tetragonal Hf2In5 (P4/mbm) was studied in optB86b-vdW, where its electronic density of states near the Fermi level (within about 0.4 eV) equals 0.532 states/eV per atom.

Within HSEsol, monoclinic Y4Ga2Sn3Ge (Cm) is found to have an atomic volume of 23.8 Å3/atom.

CaTl2PbBr6 (R3) was studied in r2SCAN meta-GGA (remark: doubtful), where its hole effective mass (harmonic mean over directions) equals 1.542 m₀.

A sheet of Bi5SbS2Te7 (Cm) (1 layer) was studied in r2SCAN+D3(BJ), where its ionisation energy equals 5.62 eV.

Within r2SCAN+SOC, a neutral Zn self-interstitial in monoclinic Sr3Pt7Zn2 (C2/m) (relative to the pure elements, supercell of 48 atoms) (remark: doubtful: it includes the strain energy of another functional's geometry) is found to have an E_f of 2.68 eV.

Within optB88-vdW, tetragonal RbAuS2 (P4/mbm) (remark: doubtful) is found to have a hole effective mass (harmonic mean over directions) of 0.955 m₀.

cubic SrPd4In (F-43m) was studied in r2SCAN+D3(BJ)-ATM, where its electronic density of states near the Fermi level (within about 0.4 eV) equals 0.415 states/eV per atom.

the monoclinic NiFe2Se4(001) surface (C2/m) (film 15.6 angstroms in thickness) was studied in N12, where its net magnetic moment μ equals 0.33 μB per atom.

rhombohedral ScInGaCrO6 (R3) was studied in HSE06 hybrid DFT, where its formation energy from the elements equals -2.37 eV per atom.

the hexagonal Li2ZnSi(0001) surface (P6_3/mmc) (film 4.1 angstroms in thickness) was studied in r2SCAN meta-GGA, where its ionisation energy equals 1.89 eV.

monoclinic Y2Pt2In3 (C2/m) was studied in r2SCAN+SOC (remark: doubtful: it includes the strain energy of another functional's geometry), where its formation energy from the elements equals -0.91 eV per atom.

An ultrathin sheet of monoclinic InSb3S6 (P2_1/m) (2 ML) was studied in rVV10 (remark: doubtful: the cells may differ in a second way, such as a distortion that only some of them made, so their differences needn't come from the stated change), where its ionisation energy equals 5.42 eV.

Within MS-B86bl, a neutral Hf self-interstitial in hexagonal CaHf3N4 (P6_3/mmc) (calculated in a cell of 48 atoms) is found to have an electronic density of states near the Fermi level (within about 0.4 eV) of 0.243 states/eV per atom.

the rhombohedral CaPtAl2(11-20) surface (R3m) (film 6.5 angstroms in thickness) was studied in DFT-LDA, where its electronic density of states near the Fermi level (within about 0.2 eV) equals 0.618 states/eV per atom.

The (11-20) surface of Ga4AlP3As2 (R3m) (3.9 Å film) was studied in HISS+SOC, where its calculated Eg equals 2.78 eV.

Within r2SCAN+rVV10, the tetragonal Fe2HfF8(110) surface (I-42m) (film 10.4 angstroms in thickness) is found to have a highest spin moment of any atom of 3.559 Bohr magnetons.